Simulation summary

crystal  system  method  remark  result
Al(C2H5)3 adsorbed on Al/Ni-terminated NiAl(110) precovered with 12.8 Al per nm²  0.94 nm² cell  r²SCAN+rVV10//rev-vdW-DF2  the same calculation in rev-vdW-DF2 missed its lab check on clean surfaces; an adsorbed state may be short-lived  E_ads (negative if bound) -1.39 eV; adsorption energy relative to that on the clean surface (positive = destabilized) -0.02 eV
the gas-phase dissociation benzotriazole⁻ → C6H4N3⁻ (SMILES c1ccc2c(c1)[N]N=N2) + H  -  ωB97M-V//ωB97X-D3(BJ)  not checked against measurements; more diffuse functions might bind the anion more; the ion is at best metastable; a dipole-bound anion wouldn't show in this basis  E_diss at 0 K 0.85 eV
amorphous In₂O₃  O atom (bonded to 4 In; 2.66 Å from the defect) at interstitial H (charge -1; as H on metal; nearest metals In at 1.9 Å, In at 2.0 Å, In at 2.9 Å, In at 3.0 Å and In at 3.2 Å)  LAK on r²SCAN geometries  such values missed their lab check; a learned potential made the glass; usually not the lowest form at this charge; the sign means little, as η is near 1  NQCC C_Q for ¹⁷O 1.76 MHz
amorphous InGaZnO4  Zn atom (neighbours O at 1.90, 1.96 and 2.10 Å; H at 1.72 Å; nearest metal Zn at 2.94 Å; 1.72 Å from the defect) at an O vacancy holding one H (charge -1; as H on metal; the missing O was bonded to 3 In and 1 Zn; nearest metals In at 2.1 Å, Zn at 2.3 Å, In at 2.5 Å, In at 2.8 Å and Ga at 3.0 Å)  r²SCAN ΔSCF  not checked against measurements; a learned potential made the glass; it may ionize in a larger cell; metals trap two of the electrons, and in HSE06 such forms are almost never as stable as charge +1; includes a lasting rearrangement of the glass; without the cell's charged background, about 0.2 eV higher per unit of positive charge  E_B(Zn 2p) − ⟨E_B(Zn 2p, defect-free film)⟩ 0.25 eV
rutile GeO₂  As(Ge)–V(Ge) complex, charge-state-specific ground-state geometry  HSEsol  not checked against measurements  relaxation volume for q = -2, E_F at the VBM 4.2 Å^3; relaxation volume of the defect with charge -2, electron chemical potential at the CBM -12.4 Å^3
OSG (SiCOH) with a Si-CH₂-Si to Si-O-Si ratio of 1:3 (Si₃₂C₁₆O₄₈H₃₂ cell)  one H2 molecule  r²SCAN on r²SCAN+rVV10 geometries  not checked against measurements; the glass is a bond-switching model  median lowest-site insertion energy E_ins (5 cells, free-gas reference, negative = bound) -0.04 eV
clean tungsten (110) surface  HfCl4 adsorbed on a full inhibitor layer of bis(dimethylamino)dimethylsilane (bound by SiMe2(NMe2)2 → SiC4H12N* + C2H6N*; 1.3 per nm²), 1.48 nm² periodic slab model  transition-state theory on r²SCAN+rVV10  not checked against measurements; it binds more strongly between the inhibitors; rates may be too high at low temperature; with estimated vibrations  log10(k_des/s⁻¹) for molecular desorption at 150 °C 12.5
reaction Ta((CH3)3CN)(N(CH3)2)(NH)* → Ta((CH3)3CN)(N(CH3)2)N* + H* on N-terminated ε-TaN(10-11)  -  RPBE//rev-vdW-DF2  -  activation barrier relative to the adsorbed reactant 1.37 eV
gas-phase reaction HfCp2(OiPr)2 → HfCp2(OH)(OiPr) + propene  -  r²SCAN-D4//PBE0-D3(BJ)  not checked against measurements  ΔH_rxn at 298 K 73.9 kJ mol⁻¹
wurtzite-structured GaN(0001) thin film with rhenium (0001) top and bottom electrodes shorted together  8 cation planes thick, hcp Re strained to fit the film, abrupt single-domain model  r²SCAN+rVV10  the same calculation in HSE06 missed its lab check; in GaN, electron barriers came out too high and hole barriers too low  electron injection barrier at the electrode from which the polarization points away 0.32 eV; n-type SBH (polarization into the interface) 1.24 eV; Schottky barrier for holes Φ_Bp (P away from the contact) 1.98 eV; Schottky barrier for holes Φ_Bp (P toward the contact) 1.06 eV
C11b MoSi₂(110)/F/C11b MoSi₂(110) junction with 7.1 F atoms/nm²  written bottom/top, parallel close-packed rows  GGA-PBEsol  the same calculation in r2SCAN missed its lab check; an idealized interface; the parted faces rebuild; a lower structure may exist  separation energy per unit area at the weakest plane 2.38 J/m²
gas-phase oxidative addition Rh(MeCp) + NH3 → RhH(MeCp)(NH2)  -  ωB97M-V//ωB97X-D3(BJ)  this method missed its lab check on activation energies  H(TS) − H(separated reactants) at 298 K on the singlet (S = 0) surface 25.7 kJ mol⁻¹